DFT results

- bare W(110), surface W atom (bonded to H and 10 W, and to 2 C of the adsorbate; 0.1 Å above the adsorbate-free surface's top heavy atom) beside reacted EtI (split into C2H5 (on W) and I (on W)), coverage 0.88 per nm²: r²SCAN on r²SCAN+rVV10 geometries (remark: other products may be lower) ground-state partial charge on W from Bader analysis 0.19 e, net Bader charge of the core-ionized tungsten atom, core-hole charge included -0.37 e